DFT results

The reaction O-H* + HfCp(NMe2)3 → O-Hf(C5H5)(NMe2)2* + HNMe2 (HfCp(NMe2)3 = (cyclopentadienyl)tris(dimethylamido)hafnium) at a full inhibitor layer of butylphosphonic acid (bound by BuPO3H2 + OH* → PC4H10O3* + H2O; 3.4 per nm²) on amorphous SiO2 with 4.1 OH per nm² (1.45 nm² cell, gas at 10 Pa) was studied in transition-state theory on ωB97M-V//r2SCAN+rVV10 (remark: not checked against measurements; from a constrained structure, not a true saddle; one patch of a glass that a learned potential made; the separated products may be too high; the slab has a lower form; the true top may be higher; with estimated vibrations), where its log10 of the net rate per site in s⁻¹, ignoring competing reactions (150 °C) equals -19.3, its log10 of the net rate per site in s⁻¹, ignoring competing reactions (250 °C) equals -16.6 and its log10 of the net rate per site in s⁻¹, ignoring competing reactions (350 °C) equals -14.7.

The reaction AsH3 → AsH2* + H* (with the H going to the surface's N, opening one of the surface's Si-N bonds) on amorphous Si3N4 with 4.3 NH2 and 4.3 NH per nm² (1.16 nm² cell, gas at 10 Pa) was studied in transition-state theory on ωB97M-V//r2SCAN+rVV10 (remark: r2SCAN+rVV10 missed its lab check on sticking probabilities; its edge-sharing tetrahedra may be unusually reactive; one patch of a glass that a learned potential made; the product can fall back, so it assumes a further step that takes 1 s; the slab has a lower form), where its log10 of the net rate per site in s⁻¹, ignoring competing reactions (150 °C) equals -12.4, its log10 of the net rate per site in s⁻¹, ignoring competing reactions (250 °C) equals -12.3, its log10 of the net rate per site in s⁻¹, ignoring competing reactions (350 °C) equals -12.1 and its log10 of the net rate per site in s⁻¹, ignoring competing reactions (450 °C) equals -12.0.